Computed values

Rb2B4O5(OH)4·H2O (No. 2)
functional: DFT-r2SCAN
NN H–O separation: 0.97 angstrom
NN B–O separation: 1.36 angstrom
NN Rb–O separation: 2.86 angstrom

RbOsH2Cl8 (P-1)
functional: r²SCAN+rVV10
magnetic moment: 0.00 μB per atom

AlMnFrF6 (No. 74)
functional: r²SCAN+U
electric field gradient (EFG) V_zz at francium nuclei: -1.05 ×10²¹ V/m²
EFG asymmetry parameter η at the Fr site: 0.66
electric field gradient (EFG) V_zz at manganese nuclei: -3.04 ×10²¹ V/m²
EFG asymmetry parameter η at the Mn site: 0.27
unsigned quadrupole coupling constant (QCC) of Mn: 24.2 MHz
highest nuclear quadrupole resonance frequency of manganese: 7.17 MHz

Cr2SbTe6 (No. 162)
functional: r²SCAN+rVV10
NN Cr–Te separation: 2.74 angstrom
NN Sb–Te separation: 3.00 angstrom

GaCo2Sc2 (No. 71)
functional: DFT-r2SCAN
smallest cobalt–cobalt separation d_min: 2.24 angstrom
NN Co–Ga separation: 2.48 angstrom
NN Sc–Co separation: 2.65 angstrom

CuY6Te2 (No. 189)
functional: r²SCAN+rVV10
⟨V_Bader⟩(Y): 22.0 Å³
⟨V_Bader⟩(Cu): 30.9 Å³
⟨V_Bader⟩(Te): 39.3 Å³

huntite-type PrGa3B4O12
functional: DFT-HSE06
remark: 4f levels left out
theoretical E_gap: 6.60 eV

PbNaAs (No. 186)
functional: r²SCAN+rVV10 shifted to the HSE06 gap
theoretical absorption onset energy minus bandgap: 0.63 eV
threshold energy for direct absorption of 10 per micrometer: 1.82 eV
absorption coefficient at 589 nm from direct transitions: 26 per μm
ideal solar conversion efficiency of a 0.5 micron thick PV cell without phonon-assisted absorption: 2.3 %